According to DFT-PBEsol, ordered LaTa₀.₅Nb₀.₅O₄ (P2, no. 3) has an average electron effective mass of 2.31 m_0.
At the SCAN level, Cs₂PbF₂Br₄ (I4/mmm, no. 139) (on the lattice of Cs2PbF2Cl4) shows an average electron effective mass of 0.44 m_0.
According to vdW-DF2, BaGa₂Se₄ (Cccm, no. 66) (+1.5% biaxial strain in the (010) plane) has an average electron effective mass of 0.41 m_0.
At the DFT-PBEsol level, Mg₂TiS₄ (P3̄m1, no. 164) shows an average electron effective mass of 0.62 m_0.
According to DFT-HSE06, ordered Sr₀.₅Ca₀.₅Cu₂O₂ (I4̄m2, no. 119) (+4.5% shear strain between [100] and [001]) (remark: doubtful: the cells may differ in a second way, such as a distortion that only some of them made, so their differences needn't come from the stated change) has an average electron effective mass of 0.36 m_0.
At the HLE16 level, BeCd₃S₂Se₂ (R3m, no. 160) shows an average electron effective mass of 0.24 m_0.
At the r2SCAN+D4 level, C₃H₅NSe₂ (P1̄, no. 2) (remark: doubtful) shows an average electron effective mass of 2.92 m_0.
At the DFT-r2SCAN level, BaTiS₄ (C2/c, no. 15) (-1% biaxial strain in the (100) plane) (remark: doubtful) shows an average electron effective mass of 2.49 m_0.
At the DFT-PBEsol level, Na₂ZnF₄ (I4/mmm, no. 139) shows an average electron effective mass of 0.52 m_0.
According to DFT-PBEsol, Ba2TlNbO6 (R-3) (+0.8% uniaxial strain along [0001]) has an average electron effective mass of 0.37 m_0.
At the rev-vdW-DF2 level, SbP3Se6 (P21/m) (remark: doubtful: the gap is so narrow that the bands may be inverted) shows an average electron effective mass of 0.19 m_0.
At the DFT-HSE06 level, PbMg₂O₃ (Immm, no. 71) shows an average electron effective mass of 0.30 m_0.
According to DFT-r2SCAN, C₁₄H₄S₁₂ (P1̄, no. 2) (-3% biaxial strain in the (001) plane, other dimensions held) has an average electron effective mass of 2.17 m_0.
At the DFT-PBEsol level, ZnSiO₃ (R3̄c, no. 167) shows an average electron effective mass of 0.32 m_0.
According to DFT-r2SCAN, Ca4HgTe4S (Immm) has an average electron effective mass of 0.88 m_0.
According to DFT-r2SCAN, Sr2Pb2Mg2P2BiSb (Cm) (on the lattice of Sr2Ca2Mg2P2BiSb) (remark: doubtful) has an average electron effective mass of 0.14 m_0.
At the HSE06+D3 level, Kr (Im3̄m, no. 229) shows an average electron effective mass of 0.53 m_0. Experiment gives Kr (solid, Fm-3m) an electron mass of 0.5 m_e (from Wannier series of methyl iodide impurity, impurity absorption spectra).
According to GLLB-SC, GaAl7P2As6 (Pm) (+1% biaxial strain in the (100) plane) has an average electron effective mass of 0.38 m_0.
According to DFT-PBEsol, Al2Sc3Ga2N7 (I4mm) (remark: doubtful: the gap is so narrow that the bands may be inverted) has an average electron effective mass of 0.19 m_0.
At the DFT-HSE06 level, Na2Ba2UO2S4 (P-1) (+3.6% uniaxial strain along [001]) (remark: doubtful) shows an average electron effective mass of 3.66 m_0.
At the optB86b-vdW level, CF₄ phase II (at 1.5 GPa) shows an average electron effective mass of 0.67 m_0.
At the r2SCAN+D4 level, C₁₈H₁₀Se₂ (P2₁/c, no. 14) (remark: doubtful) shows an average electron effective mass of 3.64 m_0.
According to PBEsol+D3, InGaS3 (Cmc21) (-2.4% biaxial strain in the (010) plane) has an average electron effective mass of 0.23 m_0.
At the DFT-PBEsol level, SrSnO₃ (Imma, no. 74) (-2% biaxial strain in the (100) plane) shows an average electron effective mass of 0.35 m_0.
According to vdW-DF, InAl₃BP₅ (Cm, no. 8) has an average electron effective mass of 0.46 m_0.
At the AM05 level, SrS3 (P-421m) shows an average electron effective mass of 0.53 m_0.
According to GLLB-SC, t-HfO₂ (+0.8% uniaxial strain along [110]) has an average electron effective mass of 0.99 m_0.
At the HSE06+D3(BJ) level, C₁₁H₁₇NO₃ (P1, no. 1) (remark: doubtful) shows an average electron effective mass of 4.14 m_0.
At the DFT-PBEsol level, ordered K₀.₅Rb₂.₅AuBr₂ (C2/m, no. 12) (remark: doubtful) shows an average electron effective mass of 0.77 m_0.
According to r2SCAN+D3(BJ)-ATM, C₉H₆FNO₃Se (P1̄, no. 2) (on the lattice of C9H6FNO3S) (remark: doubtful) has an average electron effective mass of 3.16 m_0.
According to GAM, 4H-GaSe (+1.5% shear strain between [1-100] and [11-20]) has an average electron effective mass of 0.13 m_0. When unstrained GaSe (phase not stated) is measured, the electron mass is 0.17 m_e (in the basal plane, direct-gap conduction band minimum).
At the mBJ level, ordered AlP₀.₅As₀.₅ (P1, no. 1) shows an average electron effective mass of 0.35 m_0.